Simulation summary

Within r2SCAN, Ag₂ZnGeS₄ (space group Pmn2₁, no. 31) is found to have a Pugh's ratio B/G of 3.22, a longitudinal speed of sound of 4.41 km s⁻¹, a S-wave velocity VS of 2.07 km s⁻¹, an average sound velocity of 2.33 km s⁻¹, a Debye temperature θD of 249 K and a κL,min of 0.62 W/m-K.
Within r2SCAN, HfPd₂Zn (space group I4/mmm, no. 139) is found to have a density of states at the Fermi level with spin-orbit coupling of 0.29 per eV per atom.